Computed values

[PBEsol] PbHf3O7 (space group P21/m): harmonic mean of the directional hole effective masses = 2.071 m_0
[LDA] KAs2 (space group C2/m) (remark: doubtful: the gap is so narrow that the bands may be inverted): harmonic mean of the directional hole effective masses = 0.479 m_0
[r2SCAN+rVV10] HfZrS2Se2 (space group C2/m), 2D slab, layer count 3: harmonic mean of the directional hole effective masses = 0.233 m_0
[PBEsol] Mg5S3Te2 (space group Immm) (remark: doubtful: the gap is so narrow that the bands may be inverted): harmonic mean of the directional hole effective masses = 0.373 m_0